DFT results

CaAcAgTe₃ (calcium actinium silver telluride) (P2₁/m), lanthanum replacing calcium
functional: DD-RSH-CAM
(+1/0) defect level above the top of the valence band: 1.67 eV
(+1/0) defect level below the bottom of the conduction band: 0.03 eV

KCu4AsS4 (P21), Cu on K's site
functional: HSE
(0/-2) defect level above the top of the valence band: 1.80 eV
(0/-2) defect level below the bottom of the conduction band: 0.44 eV

CsLiHgTe2 (I-4m2), interstitial Te
functional: r2SCAN+rVV10 with HSE06 band edges
(+2/+1) defect level above the top of the valence band: 0.13 eV
(+2/+1) defect level below the bottom of the conduction band: 1.37 eV
(+1/0) defect level above the top of the valence band: 0.35 eV
(+1/0) defect level below the bottom of the conduction band: 1.15 eV

delafossite copper indium oxide (R3̄m), chlorine replacing oxygen
functional: r2SCAN with HSE06 band edges
(+1/0) defect level above the top of the valence band: 1.59 eV
(+1/0) defect level below the bottom of the conduction band: 0.10 eV